Relaxed structures from a DFT study of F on O's site next to N on O's site in Al2O3 (C2/m); on the O site with 3 Al at a mean 1.83 Å and the O site with 4 Al at a mean 1.93 Å

They can include metastable forms, forms that only their symmetry keeps from distorting, and reference structures, such as a clean host or a free molecule. Many lattices were held, and may come from another functional. Learned potentials proposed many of the starting structures, and made any amorphous part.

A supercell with the defect (76 Al, 1 F, 1 N and 112 O atoms, charge -1, net moment 1 μB), relaxed in HSE06:
190
Lattice="1.3533 11.64 -5.4554 -10.4556 5.82 -5.4297 3.1978 7.275 10.8979" pbc="T T T"
Al -8.434 14.552 -9.273
Al -8.428 17.456 -9.275
O -8.025 11.645 -7.559
O -8.027 14.562 -7.567
O -8.031 17.474 -7.567
Al -5.228 13.08 -7.051
Al -5.199 16.005 -7.055
O -4.29 11.626 -6.759
O -4.297 14.531 -6.767
Al -2.46 14.537 -6.454
Al -8.341 10.187 -6.429
Al -8.343 13.101 -6.43
Al -8.334 16.016 -6.432
O -6.514 10.181 -5.798
O -0.603 11.629 -5.823
O -6.517 13.094 -5.802
O -6.504 16.011 -5.812
O -6.502 18.921 -5.807
O -8.492 8.72 -5.058
O -2.597 10.181 -5.084
O -8.5 11.642 -5.064
O -2.596 13.074 -5.086
O -8.496 14.557 -5.065
O -2.623 15.932 -5.077
Al -0.759 10.184 -4.466
Al -0.754 13.083 -4.459
Al -6.657 5.811 -4.446
Al -6.666 8.726 -4.439
Al -6.672 11.641 -4.44
Al -6.668 14.553 -4.443
Al -6.654 17.467 -4.447
Al -6.663 20.38 -4.443
O -4.827 8.734 -4.134
O 1.086 10.186 -4.133
O -4.829 11.644 -4.125
O 1.096 13.088 -4.137
O -4.837 14.542 -4.115
O -4.818 17.46 -4.126
Al -3.895 7.277 -3.838
Al -3.895 10.189 -3.843
Al -3.888 13.095 -3.839
Al -3.896 15.995 -3.833
O -6.96 4.36 -3.309
O -6.964 7.269 -3.304
O -1.063 8.734 -3.338
O -6.973 10.183 -3.309
O -1.062 11.637 -3.324
O -6.973 13.097 -3.308
O -1.039 14.539 -3.35
O -6.969 16.014 -3.313
O -6.965 18.919 -3.305
O -6.969 21.823 -3.293
O -3.512 4.337 -2.137
O -3.522 7.303 -2.136
O -3.501 10.204 -2.141
O -3.494 13.102 -2.13
O -3.498 16.011 -2.121
O -3.578 18.909 -2.109
Al -0.683 5.828 -1.572
Al -6.553 7.269 -1.595
Al -0.632 8.748 -1.646
Al -6.589 10.193 -1.599
Al -0.651 11.673 -1.62
Al -6.563 13.1 -1.605
Al -0.659 14.616 -1.635
Al -6.592 16.003 -1.598
Al -6.564 18.917 -1.595
Al -6.568 21.828 -1.59
Al -0.709 17.616 -1.52
O 0.296 4.363 -1.329
O -5.616 5.817 -1.305
O 0.294 7.296 -1.334
O -5.649 8.744 -1.316
O 0.285 10.213 -1.342
O -5.642 11.643 -1.317
O 0.269 13.139 -1.332
O -5.641 14.556 -1.314
O 0.246 16.098 -1.329
O -5.656 17.45 -1.296
O -5.644 20.378 -1.291
Al -3.733 5.817 -0.986
Al -3.814 8.75 -1.007
Al -3.799 11.648 -0.997
Al 2.113 13.111 -0.997
Al -3.794 14.557 -0.987
Al -3.815 17.457 -0.97
Al -3.795 20.366 -0.976
O -1.95 2.86 -0.394
O -1.948 8.794 -0.438
O -1.95 11.661 -0.378
O -1.954 14.557 -0.373
N -1.965 5.831 -0.295
O -7.861 10.184 -0.337
O -7.832 13.096 -0.335
O -1.997 17.425 -0.28
O -3.966 7.337 0.398
O -3.948 10.215 0.351
O 1.967 11.655 0.359
O -3.946 13.101 0.369
O 1.956 14.557 0.367
O -3.964 15.987 0.383
O -3.966 18.911 0.394
O -3.954 21.834 0.376
Al -2.064 7.373 0.812
Al -2.073 4.312 0.858
Al -2.091 10.227 0.968
Al -8.006 11.633 1.031
Al -2.103 13.106 0.988
Al -2.12 16.007 1.016
Al -2.136 18.909 1.02
O -6.182 8.748 1.336
O -0.242 10.197 1.3
O -6.165 11.64 1.343
O -0.261 13.095 1.319
O -6.172 14.548 1.347
O -0.269 16.004 1.334
O -6.175 17.459 1.346
O -0.283 18.901 1.334
O -6.176 20.376 1.342
O -0.257 4.354 1.358
O -0.27 7.283 1.38
Al 0.675 2.903 1.625
Al 0.668 5.818 1.618
Al -5.255 7.289 1.628
Al 0.678 8.74 1.631
Al -5.223 10.186 1.617
Al 0.681 11.646 1.613
Al -5.232 13.096 1.624
Al 0.666 14.552 1.613
Al -5.243 16.005 1.633
Al 0.673 17.457 1.607
Al -5.252 18.916 1.64
O -2.376 8.771 2.031
O -2.411 11.652 2.122
O -2.415 14.543 2.136
O -2.436 20.365 2.147
F -2.515 5.551 2.221
O -2.444 17.451 2.167
O 1.063 2.924 3.334
O 1.141 5.814 3.314
O 1.151 8.746 3.319
O -4.834 10.178 3.328
O 1.057 11.627 3.324
O -4.832 13.092 3.332
O 1.06 14.537 3.322
O -4.829 15.999 3.337
O 1.062 17.451 3.319
O 1.048 20.354 3.307
Al -2.08 8.571 3.774
Al -2.01 11.573 3.833
Al -2.015 14.518 3.844
Al -2.021 17.441 3.86
O -1.111 10.091 4.096
O -6.982 11.641 4.148
O -1.089 13.055 4.127
O -6.976 14.548 4.146
O -1.086 15.982 4.134
O -0.912 7.286 4.211
Al 0.753 18.909 4.448
Al 0.744 4.393 4.458
Al 0.85 7.28 4.454
Al 0.732 10.161 4.459
Al -5.136 11.633 4.466
Al 0.752 13.079 4.458
Al -5.138 14.546 4.471
Al 0.757 15.995 4.454
O -3.334 8.74 5.121
O 2.592 10.193 5.093
O -3.307 11.633 5.085
O 2.589 13.095 5.078
O -3.308 14.542 5.092
O 2.588 16.005 5.075
O 0.638 5.806 5.844
O 0.638 8.745 5.842
O 0.595 11.635 5.817
O -5.292 13.089 5.832
O 0.601 14.545 5.818
Al -3.462 10.17 6.445
Al 2.438 11.642 6.448
Al 2.438 14.54 6.446
Al 2.445 8.742 6.457
O -1.626 10.176 6.767
O -1.623 13.093 6.769
Al -0.693 8.719 7.046
Al -0.699 11.632 7.062
O 2.142 7.276 7.587
O 2.143 10.191 7.586
O 2.147 13.096 7.583
Al 2.54 7.277 9.292
Al 2.557 10.191 9.281
